pristine Ru(0001), O atom (bonded to H and C, and to Ru of the surface) of intact adsorbed MeOH, coverage 0.99 per nm² | r²SCAN+rVV10 | bond distance R(O–H) 0.97 Å | bond distance R(O–C) 1.44 Å | O–Ru bond length to the surface 2.24 Å | vertical distance above the highest heavy atom of the adsorbate-free surface 2.3 Å
CH<sub>3</sub>F* → CH<sub>3</sub>* + F* on Al/Ir-terminated IrAl(110) | optB88-vdW//rev-vdW-DF2 (remark: not checked against measurements) | energy of reaction with all species adsorbed separately -1.10 eV